r²SCAN run on ScRhIr2B2 (Cmmm) finished: PDOS(EF) of scandium 3d orbitals per eV per atom of Sc = 0.40, PDOS(EF) of rhodium 4d orbitals per eV per atom of Rh = 0.39, PDOS(EF) of iridium 5d orbitals per eV per atom of Ir = 0.13, PDOS(EF) of boron 2p orbitals per eV per atom of B = 0.10
r2SCAN+rVV10 run on BaBiAs (P21/m, No. 11) finished: PDOS(EF) of barium 5d orbitals per eV per atom of Ba = 0.23, PDOS(EF) of bismuth 6s orbitals per eV per atom of Bi = 0.028, PDOS(EF) of bismuth 6p orbitals per eV per atom of Bi = 0.46, PDOS(EF) of arsenic 4s orbitals per eV per atom of As = 0.032, PDOS(EF) of arsenic 4p orbitals per eV per atom of As = 0.33
r2SCAN+rVV10 run on Pr3RuI3 (P21/m, No. 11) finished: PDOS(EF) of praseodymium 5d orbitals per eV per atom of Pr = 0.18, PDOS(EF) of ruthenium 4d orbitals per eV per atom of Ru = 0.032, PDOS(EF) of iodine 5p orbitals per eV per atom of I = 0.015
r²SCAN run on PdPt2In4 (R-3m, No. 166) finished: PDOS(EF) of palladium 4d orbitals per eV per atom of Pd = 0.19, PDOS(EF) of platinum 5d orbitals per eV per atom of Pt = 0.25, PDOS(EF) of indium 5s orbitals per eV per atom of In = 0.11, PDOS(EF) of indium 5p orbitals per eV per atom of In = 0.46
r²SCAN run on Sc3Co2In (P4/mmm, No. 123) finished: PDOS(EF) of scandium 3d orbitals per eV per atom of Sc = 0.36, PDOS(EF) of cobalt 3d orbitals per eV per atom of Co = 0.13, PDOS(EF) of indium 5s orbitals per eV per atom of In = 0.018, PDOS(EF) of indium 5p orbitals per eV per atom of In = 0.23
r²SCAN run on YMg2Al (P4/mmm, No. 123) finished: PDOS(EF) of yttrium 4d orbitals per eV per atom of Y = 0.99, PDOS(EF) of aluminum 3p orbitals per eV per atom of Al = 0.58
r²SCAN run on La6RuRhPt2 (R3, No. 146) finished: PDOS(EF) of lanthanum 5d orbitals per eV per atom of La = 0.71, PDOS(EF) of lanthanum 4f orbitals per eV per atom of La = 0.078, PDOS(EF) of ruthenium 4d orbitals per eV per atom of Ru = 0.22, PDOS(EF) of rhodium 4d orbitals per eV per atom of Rh = 0.16, PDOS(EF) of platinum 5d orbitals per eV per atom of Pt = 0.094
r²SCAN run on WPdPt6 (P4/mmm, No. 123) finished: PDOS(EF) of tungsten 5d orbitals per eV per atom of W = 0.63, PDOS(EF) of palladium 4d orbitals per eV per atom of Pd = 0.71, PDOS(EF) of platinum 5d orbitals per eV per atom of Pt = 0.70
r²SCAN run on Hf3NbFe4 (P4/mmm) finished: PDOS(EF) of hafnium 5d orbitals per eV per atom of Hf = 0.29, PDOS(EF) of niobium 4d orbitals per eV per atom of Nb = 0.72, PDOS(EF) of iron 3d orbitals per eV per atom of Fe = 0.42
r²SCAN run on Mg2Hf3Ag2 (Cmmm) finished: PDOS(EF) of hafnium 5d orbitals per eV per atom of Hf = 1.05, PDOS(EF) of silver 4d orbitals per eV per atom of Ag = 0.039
r²SCAN run on Pd6AuTe (Fm-3m, No. 225) finished: PDOS(EF) of palladium 4d orbitals per eV per atom of Pd = 0.85, PDOS(EF) of gold 5d orbitals per eV per atom of Au = 0.17, PDOS(EF) of tellurium 5s orbitals per eV per atom of Te = 0.068, PDOS(EF) of tellurium 5p orbitals per eV per atom of Te = 0.84
r²SCAN run on ZrMnCu4 (F-43m, No. 216) finished: PDOS(EF) of zirconium 4d orbitals per eV per atom of Zr = 1.31, PDOS(EF) of manganese 3d orbitals per eV per atom of Mn = 0.63, PDOS(EF) of copper 3d orbitals per eV per atom of Cu = 0.17
r²SCAN run on YRh4B4 (P42/nmc) finished: PDOS(EF) of yttrium 4d orbitals per eV per atom of Y = 0.59, PDOS(EF) of rhodium 4d orbitals per eV per atom of Rh = 0.55, PDOS(EF) of boron 2p orbitals per eV per atom of B = 0.27
r²SCAN run on Fe2RhIr9 (P4/mmm) finished: PDOS(EF) of iron 3d orbitals per eV per atom of Fe = 0.52, PDOS(EF) of rhodium 4d orbitals per eV per atom of Rh = 1.00, PDOS(EF) of iridium 5d orbitals per eV per atom of Ir = 0.85
r²SCAN run on Sm3Co3Ga (Cmcm, No. 63) finished: PDOS(EF) of samarium 5d orbitals per eV per atom of Sm = 0.59, PDOS(EF) of cobalt 3d orbitals per eV per atom of Co = 0.58, PDOS(EF) of gallium 4s orbitals per eV per atom of Ga = 0.034, PDOS(EF) of gallium 4p orbitals per eV per atom of Ga = 0.53
r2SCAN+U run on K3Fe5F15 (Pbam, No. 55) finished: PDOS(EF) of iron 3d orbitals per eV per atom of Fe = 1.51, PDOS(EF) of fluorine 2p orbitals per eV per atom of F = 0.036
r²SCAN run on Ca2Pt4ZnAl3 (P-4m2, No. 115) finished: PDOS(EF) of calcium 3d orbitals per eV per atom of Ca = 0.34, PDOS(EF) of platinum 5d orbitals per eV per atom of Pt = 0.17, PDOS(EF) of zinc 3d orbitals per eV per atom of Zn = 0.010, PDOS(EF) of aluminum 3p orbitals per eV per atom of Al = 0.45
r²SCAN run on Ca2La3Ni2 (C2/m, No. 12) finished: PDOS(EF) of calcium 3d orbitals per eV per atom of Ca = 0.32, PDOS(EF) of lanthanum 5d orbitals per eV per atom of La = 0.69, PDOS(EF) of lanthanum 4f orbitals per eV per atom of La = 0.064, PDOS(EF) of nickel 3d orbitals per eV per atom of Ni = 0.16
r²SCAN run on LaY2Ni (Pnma, No. 62) finished: PDOS(EF) of lanthanum 5d orbitals per eV per atom of La = 0.70, PDOS(EF) of lanthanum 4f orbitals per eV per atom of La = 0.076, PDOS(EF) of yttrium 4d orbitals per eV per atom of Y = 0.63, PDOS(EF) of nickel 3d orbitals per eV per atom of Ni = 0.17
r2SCAN+rVV10 run on InCr2Te4 (Fd-3m, No. 227) finished: PDOS(EF) of indium 5s orbitals per eV per atom of In = 0.099, PDOS(EF) of indium 5p orbitals per eV per atom of In = 0.18, PDOS(EF) of chromium 3d orbitals per eV per atom of Cr = 0.48, PDOS(EF) of tellurium 5s orbitals per eV per atom of Te = 0.033, PDOS(EF) of tellurium 5p orbitals per eV per atom of Te = 0.18
r²SCAN run on Y5Au4Zn (P4/mmm, No. 123) finished: PDOS(EF) of yttrium 4d orbitals per eV per atom of Y = 0.68, PDOS(EF) of gold 5d orbitals per eV per atom of Au = 0.076, PDOS(EF) of zinc 3d orbitals per eV per atom of Zn = 0.012
r2SCAN+rVV10 run on SrIn2SnBi2 (Pmc21, No. 26) finished: PDOS(EF) of strontium 4d orbitals per eV per atom of Sr = 0.18, PDOS(EF) of indium 5s orbitals per eV per atom of In = 0.062, PDOS(EF) of indium 5p orbitals per eV per atom of In = 0.25, PDOS(EF) of tin 5s orbitals per eV per atom of Sn = 0.068, PDOS(EF) of tin 5p orbitals per eV per atom of Sn = 0.29, PDOS(EF) of bismuth 6s orbitals per eV per atom of Bi = 0.032
r²SCAN run on NiPdPtZn (I-4m2, No. 119) finished: PDOS(EF) of nickel 3d orbitals per eV per atom of Ni = 1.59, PDOS(EF) of palladium 4d orbitals per eV per atom of Pd = 0.40, PDOS(EF) of platinum 5d orbitals per eV per atom of Pt = 0.49, PDOS(EF) of zinc 3d orbitals per eV per atom of Zn = 0.011
r²SCAN run on YbZn2P2 (P-3m1, No. 164) finished: PDOS(EF) of ytterbium 5d orbitals per eV per atom of Yb = 0.062, PDOS(EF) of ytterbium 4f orbitals per eV per atom of Yb = 0.57, PDOS(EF) of zinc 3d orbitals per eV per atom of Zn = 0.003, PDOS(EF) of phosphorus 3p orbitals per eV per atom of P = 0.037